{"formula": "glassy Si27As7Sb8Se58", "xc": "DFT-r2SCAN", "remark": "a learned potential made the glass", "static relative permittivity": 8.002}
{"formula": "glassy (SnO2)0.59(MgO)0.21(SiO2)0.2", "xc": "DFT-r2SCAN", "remark": "a learned potential made the glass", "static relative permittivity": 11.884}
{"formula": "glassy Ge29As38Se33", "xc": "DFT-r2SCAN", "remark": "a learned potential made the glass", "static relative permittivity": 14.686}
{"formula": "glassy B61C27N12 (1.921 g/cc)", "xc": "DFT-r2SCAN", "remark": "a learned potential made the glass", "static relative permittivity": 12.062}
{"formula": "amorphous Si65Al27La8 oxynitride with 53% N", "xc": "DFT-r2SCAN", "remark": "a learned potential made the glass", "static relative permittivity": 9.071}
{"formula": "glassy Ge15Te18Se67", "xc": "r2SCAN+rVV10", "remark": "a learned potential made the glass", "static relative permittivity": 13.1}
{"formula": "amorphous Si57Sr20Ca15Al8 oxynitride with 51% N", "xc": "DFT-r2SCAN", "remark": "a learned potential made the glass", "static relative permittivity": 10.017}
{"formula": "amorphous B27N27H24Si22 at 2.616 g/cm³", "xc": "DFT-r2SCAN", "remark": "a learned potential made the glass", "static relative permittivity": 9.648}
{"formula": "glassy Sb35Te27Se38", "xc": "r2SCAN+rVV10", "remark": "a learned potential made the glass", "static relative permittivity": 42.0}
{"formula": "glassy (B2O3)0.299(SiO2)0.403(ZrO2)0.299", "xc": "DFT-r2SCAN", "remark": "a learned potential made the glass", "static relative permittivity": 6.422}
{"formula": "amorphous La39Si32Al29 oxynitride with 47% N", "xc": "DFT-r2SCAN", "remark": "a learned potential made the glass", "static relative permittivity": 16.299}
{"formula": "glassy Si70C13N5H12 (at.%, 2.350 g/cc)", "xc": "DFT-r2SCAN", "remark": "a learned potential made the glass", "static relative permittivity": 16.000}